Computed values

When Pd₄Nb (1 0 0) (space group I4/m) (12.5 Å slab) is calculated with r²SCAN, the density of electronic states g(E) within roughly 0.2 eV on either side of the Fermi level is 0.597 states/eV per atom.
When As substituting for Bi (site 1 of 3) in HfZr3Bi4 (space group Pmmn) (1 in 16) is calculated with HSE, the density of electronic states g(E) within roughly 0.4 eV on either side of the Fermi level is 0.464 states/eV per atom.
When a neutral Zr vacancy (site 2 of 3) in VZr₃HfN₅ (space group I4mm) (50 atoms/cell) is calculated with GGA-PBEsol (remark: not the ground state), the density of electronic states g(E) within roughly 0.4 eV on either side of the Fermi level is 0.422 states/eV per atom, the spin polarisation of the electronic states near the Fermi level is 9.84 %, the total spin magnetic moment of the cell is 3.033 μ_B and the largest atomic spin magnetic moment is 1.308 μ_B.
When BiLaTe (1 0 0) (space group Pnma) (4.0 Å slab) is calculated with r²SCAN+SOC, the vacuum work function is 4.09 eV.
We ran r²SCAN on Cu on the Au site in ZnAuPd₂ (space group P4/mmm) (1-in-8 replacement) and found that its energy of substitution is 0.21 eV.
We ran r²SCAN+D3(BJ)-ATM on V₃PO₇ (112̄0) (space group R3m) (12.0 Å slab) and found that its magnetic moment is 0.55 μB per atom.
When Pt3GeBi5 (space group P31m) is calculated with HSE (remark: doubtful), the density of electronic states g(E) within roughly 0.2 eV on either side of the Fermi level is 0.428 states/eV per atom.
We ran r²SCAN on a neutral Fe antisite on the Li site (site 4 of 4) in Fe₃NbLi₄O₁₂ (space group P2) (40 atoms/cell) (remark: not the ground state) and found that its average outward movement of the atoms coordinating the defect site is -0.081 Å and its maximum host-atom displacement is 0.152 Å.
When the (110) surface of Ag2Cu7 (space group I4/mmm) (7.7 Å film) is calculated with r²SCAN, the vacuum work function is 4.50 eV.
We ran r²SCAN on Bi substituting for Pb in K2PbO3 (space group Cmc21) (1 in 6) and found that its total spin magnetic moment of the cell is 1 μ_B and its largest atomic spin magnetic moment is 0.198 μ_B.
We ran r²SCAN on a film with its surfaces parallel to the (100) planes of Fe₂O₃ (ferric oxide) (around 10 Å in thickness) (remark: doubtful) and found that its vacuum work function is 4.96 eV.
When Al₂In₃B₃P₈ (space group P222) is calculated with MS2, the volume per atom is 18.4 Å^3/atom.
We ran r²SCAN+SOC on Zr₂YN₃ (112̄0) (space group P3̄m1) (9.8 Å slab) and found that its surface energy σ is 2.63 J m⁻².
We ran SOGGA on a neutral Pt antisite on the Ni site (site 3 of 3) in Ni₃Pt₃Fe₂ (space group Pmmm) (32 atoms/cell) and found that its density of electronic states g(E) within roughly 0.4 eV on either side of the Fermi level is 0.981 states/eV per atom, its spin polarisation of the electronic states near the Fermi level is -50.92 %, its total spin magnetic moment of the cell is 37.87 μ_B and its largest atomic spin magnetic moment is 3.090 μ_B.
We ran r²SCAN on Zn on the Mg site in InMgCa (space group P4/nmm) (1-in-16 replacement) and found that its density of electronic states g(E) within roughly 0.4 eV on either side of the Fermi level is 0.476 states/eV per atom.
We ran PBEsol+D3 on AlGaPAs (112̄0) (space group P3m1) (7.8 Å slab) and found that its ionisation energy is 5.52 eV.
We ran r²SCAN on Ta on the Mo site in MoW₃ (space group C2/m) (1-in-8 replacement) and found that its density of electronic states g(E) within roughly 0.4 eV on either side of the Fermi level is 0.451 states/eV per atom.
We ran r²SCAN on the (0001) face of TiAl (titanium aluminide) (space group R3̄m) (9.1 Å slab) and found that its surface energy σ is 0.72 J m⁻².
We ran r²SCAN on AlIn₂NAs₂ (1 0 0) (space group I4̄m2) (5.9 Å slab) and found that its computed lowest direct band-gap energy E_dir is 0.187 eV.
When Mo₂STe₃ (space group Pmn2₁) is calculated with r²SCAN+rVV10, the Voigt–Reuss–Hill shear modulus is 30.21 GPa, the Young's modulus (Voigt–Reuss–Hill average) is 72.83 GPa and the Poisson's ratio (Voigt–Reuss–Hill average) is 0.205.
We ran PBEsol+DMFT on Sn₆Fe₄Y (0 0 1) (space group I4̄2m) (9.4 Å slab) and found that its largest persistent d-electron local moment in the paramagnet is 1.834 μ_B and its largest instantaneous d-shell moment m_inst is 2.360 μ_B.
We ran MACE-MPA-0 (machine-learned potential) on the (10-10) surface of Zr3Pt2PdZn3 (space group P-62m) (12.4 Å film) and found that its surface energy σ is 1.78 J m⁻².
We ran HSE on Cr₅V (0 1 0) (space group Cmmm) (12.0 Å slab) (remark: doubtful: it includes the strain energy of another functional's geometry) and found that its surface energy σ is 3.79 J m⁻².
When SnKH (1 0 0) (space group Ama2) (11.7 Å slab) is calculated with TASK, the ionisation energy is 2.56 eV.
We ran HISS on the (1 0 0) face of NiSeO₃ (nickel selenite) (space group Pnma) (11.7 Å slab) (remark: not the ground state) and found that its electron affinity χ is 3.81 eV.
When a neutral Se vacancy (site 2 of 5) in Zn₅MgSSe₅ (space group Pm) (24 atoms/cell) is calculated with GGA-PBEsol, the average outward movement of the atoms coordinating the defect site is -0.216 Å and the maximum host-atom displacement is 0.644 Å.
When a (001) film of HfCoAl2 (about 13 Å thick (on the ordered crystal's own axes), with Ga for the outermost Al) is calculated with HISS, the density of electronic states g(E) within roughly 0.2 eV on either side of the Fermi level is 0.196 states/eV per atom.
When Fe on the In site in delafossite silver indium oxide (space group R3̄m) (1-in-7 replacement) is calculated with TASK, the total spin magnetic moment of the cell is 5 μ_B and the largest atomic spin magnetic moment is 4.190 μ_B.
When InLi₂SbSe₄ (1 0 0) (space group I4̄m2) (8.4 Å slab) is calculated with PET-MAD-S 1.6 (machine-learned potential), the surface energy σ is 0.29 J m⁻².
When CuAgCo₂ (112̄0) (space group R3̄m) (7.7 Å slab) is calculated with HSE, the computed band gap is 0.00 eV.
When Sc2Fe4SiGeC2 (space group Amm2) is calculated with r²SCAN, the density of electronic states g(E) within roughly 0.4 eV on either side of the Fermi level is 0.803 states/eV per atom, the Voigt–Reuss–Hill shear modulus is 84.03 GPa, the Young's modulus (Voigt–Reuss–Hill average) is 220.3 GPa, the energy relative to the composition-weighted average of ScFe₂SiC and ScFe₂GeC in their Cmcm forms is 26.92 meV/atom, the Poisson's ratio (Voigt–Reuss–Hill average) is 0.311 and the longitudinal acoustic velocity (polycrystalline average) is 7.182 km s⁻¹.
When La3Pt2NiSn3 (space group P-62m) is calculated with HSEsol, the density of electronic states g(E) within roughly 0.2 eV on either side of the Fermi level is 0.277 states/eV per atom.